We ran MACE-MPA-0+D3(BJ) (machine-learned potential) on the (010) surface of BaPSe3 in P21/c (12.2 Å film) and found that its surface energy is 0.54 J/m².
When PdCoGe2(001) in P2_1, no. 4 (film thickness 9.7 Å) is calculated with DFT (LDA) (remark: doubtful: it includes the strain energy of another functional's geometry), the surface energy is 1.09 J/m².
When PtSi2C2Sn(010) in Imm2, no. 44 (film thickness 6.5 Å) is calculated with CHGNet 0.3.0 (machine-learned potential), the surface energy is 1.18 J/m².
When the (010) surface of Li2PdO2 in Immm (5.7 Å film) is calculated with DFT-PBE, the surface energy is 0.75 J/m².
We ran DFT-PBE on SnInAu(110) in I4mm, no. 107 (film thickness 11.6 Å) and found that its surface energy is 0.28 J/m².
When CuTa3(111) in Pm-3m, no. 221 (film thickness 7.0 Å) is calculated with DFT-PBEsol, the surface energy is 2.52 J/m².
We ran MACE-MPA-0 (machine-learned potential) on bcc elemental iron(001) in Im-3m, no. 229 (film thickness 15.6 Å) and found that its surface energy is 2.50 J/m². In the lab, Fe (Im-3m) shows a mean surface energy of 2.1 J/m² (generally measured just below the melting point).
We ran DFT-r2SCAN on the (100) surface of scandium orthotantalate (ScTaO4) in Cmmm, no. 65 (film thickness 13.3 Å) and found that its surface energy is 1.92 J/m².